Computed values

Compound, Space group, Case, Method, Remark, Defect formation energy [eV]
La₄Ga₃Sn intermetallic, Pmm2, "neutral lanthanum monovacancy (VLa) (next to 5 Ga and 2 Sn), 32-atom cell, from the pure elements", hybrid DFT (HSE06), doubtful: it includes the strain energy of another functional's geometry, 3.20